When Li3SbSe4 in P-43m is calculated with r2SCAN+rVV10, the net spin moment is 0.0 μB per atom.
When Pb1 Se2 Tl2 in P-3m1 is calculated with HSE06+D3, the net spin moment is 0.0 μB per atom.